Calculated properties

Within r²SCAN+rVV10, KNa2Mg2F7 (I4/mmm) is found to have a crystal density of 2.98 g/cm3, an energy relative to the most stable decomposition products of 40 meV atom⁻¹ and a cohesive energy (E_coh) of 4.53 eV/atom.
Within r2SCAN, Y5Al3C4 (P4/mbm) is found to have a surface energy of the most stable facet and termination of 1.13 J m⁻² and a work function ϕ of the energetically favoured termination of the easiest-to-form crystal face of 3.07 eV.
LiRu16Zn2Al (C2/m) was studied in r2SCAN, where its computed bandgap energy equals 0.00 eV.
Within r²SCAN+rVV10, Sc4Nb20S41 (R3m) (remark: the magnetic order is undecided) is found to have a net spin moment of 0.03 μB/atom.
Within r2SCAN, Pd4Pt4Ga (I4/mmm) is found to have an atomic volume of 15.0 Å³ per atom.
LaTi3NbN5 (Pmmn) was studied in r2SCAN, where its atomic volume equals 11.3 Å³ per atom.
lead-zinc melilite (Pb2ZnSi2O7) was studied in r2SCAN, where its bulk modulus equals 82 GPa.
YW2MoO8 (P2/c) was studied in r²SCAN+U, where its maximum magnetic moment on an individual atom equals 1.70 Bohr magnetons, its spontaneous magnetization equals 0.00 T and its energy of the lowest non-ferromagnetic order relative to the ferromagnetic state equals -1 meV per magnetic atom.